Calculated properties

r2SCAN+rVV10 predicts that NH4B3H8 (Cmcm) has a pressure coefficient of the band gap dE_g/dP of 42.5 meV/GPa, a calculated band gap volume deformation potential of -0.70 eV, a calculated rate of change of the minimum vertical gap with the natural logarithm of volume of -0.07 eV and a bulk modulus B of 16.6 GPa.